Computed values

Crystal; Space group; Theory; HSE06 Fermi surface complexity factor for electrons; m*_DOS,e (HSE06) [m_e]; Minimum eigenvalue of the electron effective mass tensor at the HSE06 level [m_e]; Largest principal electron effective mass (HSE06) [m_e]; HSE06 minimum direct CB1–CB2 splitting near the CBM [eV]; Assured N_v*K* for electrons (HSE06)
trigonal ZrSeS; P3m1; a calculation of masses (PBEsol's bands fitted to HSE06's, with spin-orbit coupling); 5.4; 2.01; 0.49; 2.09; 2.31; 5.4